crystal & symmetry & case & functional & remark & hole conductivity effective mass (directional harmonic mean) [mₑ] \\
\hline
cubic perovskite SrTiO$_{3}$ & - & lattice fixed to that of BaTiO$_{3}$ & AM05 & doubtful & 1.166 \\
Au$_{2}$O$_{3}$ & Fdd2 & - & PBEsol & - & 2.055 \\